First-principles data

formula, space group, system, functional, ħω_min of the three B normal modes (frozen host) [meV], intermediate ħω of the three localized B modes in a rigid host lattice [meV], highest of the three localised-mode energies of boron (frozen host) [meV]
TaN (tantalum nitride), No. 189, "boron trapped by the nitrogen vacancy, B next to 5 Ta", DFT (r2SCAN), 84, 92, 103
MoSi2 (molybdenum disilicide), No. 139, "boron trapped by the silicon vacancy, B next to 5 Si and 5 Mo", DFT (r2SCAN), 37, 37, 37
Ta2AlC, No. 194, "interstitial B atom, most stable site, B takes a site of C and pushes that atom out, B next to 6 Ta, host C displaced off the lattice sites", DFT (r2SCAN), 81, 90, 92
Ti5Si3 (pentatitanium trisilicide), No. 193, "boron trapped by the titanium vacancy, the lowest of the inequivalent Ti sites, B next to 1 Si and 8 Ti, one Si atom moved from its own site to a site of Ti", DFT (r2SCAN), 43, 48, 55